* gaseous Ti(NCO)(OMe)3⁻, doublet, anion of: (isocyanato)trimethoxotitanium: ωB97X-D3(BJ) max. bond angle O-Ti-O 120 degrees